Calculations on Bi₁₂WMo₃Te₂O₃₆ in P1, No. 1 with DFT-r2SCAN yield a bulk modulus B0 of 70 GPa. With DFT-PBEsol, we obtain for Ti₄CP₃ in P6₃/mmc, No. 194 a bulk modulus B0 of 167 GPa. Calculations on CaPb₅ in P4/mmm, No. 123 with DFT-r2SCAN yield a bulk modulus B0 of 43 GPa. With DFT-r2SCAN, we obtain for ScHf₇Os₈ in P4/mmm, No. 123 a bulk modulus B0 of 228 GPa.